Computed values

With RPBE, we obtain for substitutional Ru on the Sc site at the Al3Sc(111)/Ti(0001) coincidence interface (one solute atom per 0.87 nm², matched at 1:4 surface cells, rotated by 0°, Ti strained by -1.6% and -1.6%) (remark: not checked against measurements; an idealized interface, with no sites tried inside the Ti) a segregation energy from a substitutional site in bulk Al3Sc (negative if bound) (most stable site) of -1.30 eV.